Off-center N on Au's site in Au (Fm-3m) was studied in r2SCAN, where its relaxation volume in a 216-site supercell equals 0.1 Å3, its separation between the defect atom and its nearest Au neighbour equals 2.08 Å, its Δr(N), displacement of the defect atom from the site centre equals 1.34 Å and its Bader charge of the N defect atom equals -0.69 e. The reaction Hf(NMe2)4 → HfC8H24N4* (in which the surface's N-Si bond parts; Hf(NMe2)4 = tetrakis(dimethylamido)hafnium) on amorphous Si3N4 film surface with NH2 and NH site densities of 4.3 and 4.3 nm⁻², respectively (1.16 nm² surface unit cell, gas-phase pressure of 10 Pa) was studied in transition-state theory on rev-vdW-DF2//r2SCAN+rVV10 (remark: this method missed its lab check on sticking probabilities; its edge-sharing tetrahedra may be unusually reactive; one patch of a glass that a learned potential made; other bonds change too; the adsorbed molecule has a nearly broken bond; the slab has a lower form; with estimated vibrations), where its log10 of the net rate per site in s⁻¹ at 150 °C, for this reaction in the absence of competing ones equals -11.1, its log10 of the net rate per site in s⁻¹ at 250 °C, for this reaction in the absence of competing ones equals -10.3, its log10 of the net rate per site in s⁻¹ at 350 °C, for this reaction in the absence of competing ones equals -9.7 and its log10 of the net rate per site in s⁻¹ at 450 °C, for this reaction in the absence of competing ones equals -9.2. A surface As atom (bonded to Ga and 2 In; level with the surface's top heavy atom; one of 3 alike) of bare In0.5Ga0.5As (110) substrate was studied in r2SCAN on r2SCAN+rVV10 geometries (remark: the alloy is an ordered stand-in), where its Bader charge on As in the ground state equals -0.64 e and its Bader atomic charge q(As) in the core-hole final state, hole charge counted equals -0.69 e. Within optB88-vdW//rev-vdW-DF2, the reaction CF2O* → CF2* + O* on Ir(211) (remark: not checked against measurements) is found to have a reaction energy at infinite separation of the adsorbed species of -0.55 eV. Within PBE0-D3(BJ)//ωB97X-D3(BJ), the gas-phase dissociative electron attachment e⁻ + IrMeF → IrMe⁻ + F (remark: not checked against measurements; a ground state's spin is unsure) is found to have a thermochemical onset at 0 K of 2.96 eV. Ni(cyclo[C(CHCH3)CHCHCHCH])(EtCp) adsorbed on Si-terminated NiSi2(111) was studied in rev-vdW-DF2 (remark: this method missed its lab check), where its formation energy E_f with respect to solid nickel and gaseous CH4 and H2 equals 13.53 eV. the gas-phase dissociative electron attachment e⁻ + Co(EtCp)2 → Co(EtCp) + EtCp⁻ was studied in PBE0-D3(BJ)//ωB97X-D3(BJ) (remark: not checked against measurements), where its thermochemical onset at 0 K equals 2.00 eV. orthorhombic CaRhIn (Pnma, #62) (relaxed using the r2SCAN functional, b the shortest axis and c the longest) was studied in LAK, where its Sharvin conductance per unit area through the (001) plane equals 0.468 ×10¹⁵ S/m², its Sharvin conductance per unit area through the (100) plane equals 0.447 ×10¹⁵ S/m², its Sharvin conductance per unit area through the (010) plane equals 0.530 ×10¹⁵ S/m², its Sharvin conductance per unit area through the (110) plane equals 0.548 ×10¹⁵ S/m², its Sharvin conductance per unit area through the (101) plane equals 0.446 ×10¹⁵ S/m² and its Sharvin conductance per unit area through the (011) plane equals 0.539 ×10¹⁵ S/m². Within r2SCAN+rVV10//rev-vdW-DF2, Mo(110) with adsorbed Al(CH3)2Cl (remark: the same calculation in rev-vdW-DF2 missed its lab check; some starts fell apart, so it may be short-lived) is found to have an E_ads (negative if bound) of -2.31 eV and a formation energy relative to Al(s), CH4(g), HCl(g) and H2(g) of -2.09 eV. Within LC-ωPBE, a Si dangling bond with three Si back-bonds in the near-interface region of Si(001) covered by HfSiO4 (0.6 Å into the Si from interface 1, the upper (001) face of Si against HfSiO4, total charge 0, reaction: Si• + H2O → Si-OH + H) (remark: one path at one site in one model; the released atom ends up bonded, not free; an end point may not be fully relaxed; more than one step, with one saddle converged; not checked against measurements) is found to have a transition-state energy relative to the isolated neutral dangling bond and gas-phase H2O of 1.05 eV. The recoil ejection of Cl from the surface of H/Si(111) (initially one H atop each surface Si) with 7.8 × 10¹⁴ cm⁻² of the H replaced by Cl (outermost Cl atom with 1 Cl-Si bond to the surface, 4.972 eV recoil along the outward surface normal, 1.15 nm² cell, 0 K, single trajectory) was studied in r2SCAN molecular dynamics, where its instantaneous restoring force experienced by Cl at time 10.26 fs equals 2.83 eV/Å, its instantaneous restoring force experienced by Cl at time 23.04 fs equals 2.37 eV/Å, its instantaneous restoring force experienced by Cl at time 39.4 fs equals 1.81 eV/Å, its instantaneous restoring force experienced by Cl at time 57.49 fs equals 0.97 eV/Å and its instantaneous restoring force experienced by Cl at time 85.31 fs equals 0.29 eV/Å. Within optB88-vdW//rev-vdW-DF2, CH3N(CH2)NH2(a) → CH3N(CH)NH2(a) + H(a) on the Rh(111) facet (remark: the same calculation in rev-vdW-DF2 missed its lab check) is found to have an activation energy from the adsorbed reactant of 0.72 eV. Within harmonic transition-state theory on RPBE//rev-vdW-DF2, SiBr3N(CH3)2(a) → N(CH3)2(a) + SiBr3(a) at the Si-terminated TaSi2(10-12) surface (remark: the reactant is unbound in this method, so this means little) is found to have a base-10 logarithm of the forward reaction rate constant in s⁻¹ at 200 °C of -0.5, a base-10 logarithm of the forward reaction rate constant in s⁻¹ at 300 °C of 1.8 and a base-10 logarithm of the forward reaction rate constant in s⁻¹ at 400 °C of 3.5. the gas-phase ion-pair formation e⁻ + AlH2(OMe) → AlH2⁺ + OCH3⁻ + e⁻ was studied in B2GP-PLYP-D3(BJ)//ωB97X-D3(BJ) (remark: not checked against measurements), where its thermochemical onset at 0 K equals 10.52 eV. Within r2SCAN, an O atom (bonded to 2 In and 1 Ga; 2.90 Å from the defect) at an O vacancy holding two H (charge 0; as two H on metals; the missing O was bonded to 4 In; nearest metals In at 1.9 Å, In at 2.2 Å, In at 2.4 Å, In at 2.4 Å and Ga at 3.4 Å) in amorphous oxide with a metal composition of In:Ga:Zn = 3:1:2 (remark: such values missed their lab check; a learned potential made the glass) is found to have a C_Q (e²qQ/h) of ¹⁷O of 5.14 MHz and an electric field gradient asymmetry parameter of 0.58. [Ta(O2)(OH)3(H2O)2] (solvent: water) (distorted pentagonal bipyramidal, singlet, ligand bound by 2 O; ligand, in any protonation state: peroxide) was studied in ωB97M-V/SMD//B3LYP-D4 with no outer waters, where its IAO-derived charge on the tantalum atom equals 1.94 e, its IAO charge on the O2 ligand equals -0.98 e, its mean IAO partial charge on the OH ligands equals -0.44 e, its average net charge per water ligand from IAO population analysis equals 0.19 e and its maximum hydrogen IAO charge equals 0.441 e.